Calculated properties

Sr2Pd2SiGe5 [Amm2] | MS-PBEl (remark: doubtful: it includes the strain energy of another functional's geometry) | energy of mixing ΔE_mix (reference states: SrPdSi3 and SrPdGe3, both in space group I4mm): 8.294 meV per atom